{"formula": "chalcopyrite CdGeAs2", "sg": "I-42d", "xc": "r²SCAN", "magnetic moment per atom [μ_B/atom]": 0.00}
{"formula": "hexagonal molybdenum sulfoselenide", "sg": "P6₃mc, No. 186", "xc": "HSE06+D3", "magnetic moment per atom [μ_B/atom]": 0.00}